Computed values

PmYU2P4 in P2/m by DFT-r2SCAN → shortest U–P distance 2.83 Å, shortest Y–P distance 2.86 Å, shortest Pm–P distance 2.90 Å
SrMgPd2Zn in I-4m2 by DFT-r2SCAN → shortest Mg–Pd distance 2.62 Å, shortest Pd–Zn distance 2.62 Å, shortest Sr–Pd distance 3.29 Å
Sr2HfTe4 in Pbam by r2SCAN+rVV10 → shortest Hf–Te distance 2.85 Å, shortest Sr–Te distance 3.24 Å
CsKPtSe2 in Imm2 by r2SCAN+rVV10 → shortest Pt–Se distance 2.49 Å, shortest K–Se distance 3.41 Å, shortest Cs–Se distance 3.50 Å
Cs3P6N11 in P4132 by DFT-r2SCAN → shortest P–N distance 1.59 Å, shortest Cs–N distance 3.05 Å
Y5ZrZn4 in P4/mmm by DFT-r2SCAN → shortest Y–Zn distance 3.07 Å, shortest Y–Zr distance 3.39 Å
Ag3Sc3NpS8 in R-3m by DFT-r2SCAN → shortest Sc–S distance 2.60 Å, shortest Np–S distance 2.69 Å, shortest Ag–S distance 2.77 Å
Ca6Co(CN2)2N3 in P21212 by DFT-r2SCAN → shortest C–N distance 1.23 Å, shortest Co–N distance 1.82 Å, shortest Ca–N distance 2.34 Å